TiAgAuIn in I-4m2, no. 119 | DFT-r2SCAN | nearest-neighbour bond length d(Ag–In): 2.87 angstrom | nearest-neighbour bond length d(Ti–Ag): 2.87 angstrom | nearest-neighbour bond length d(Ti–Au): 2.87 angstrom
Pr$_3$Ni$_4$Ge$_4$ in Immm, no. 71 | DFT-r2SCAN | ħω_p (intraband, unscreened): 3.49 eV | smallest principal Drude plasma energy ħω_p: 2.94 eV | energy of the lowest plasmon mode: 14.94 eV | plasmonic figure of merit −ε′/ε″ at 633 nm: 0.16 | percentage of solar radiation absorbed by an opaque slab: 47 % | luminous transmittance of a 10 nm thick film: 42 %
PuSi in Pnma | DFT-r2SCAN | resistivity × MFP, worst axis: 45.8 ×10⁻¹⁶ Ω m² | transport spin polarization P$_t$: -27 %
Na2PmErTe4 in P2/m | DFT-HSE06 (remark: 4f levels left out) | calculated minimum direct energy gap: 1.73 eV | calculated E$_g$ (with SOC): 1.43 eV | calculated E$_g$^dir (with SOC): 1.43 eV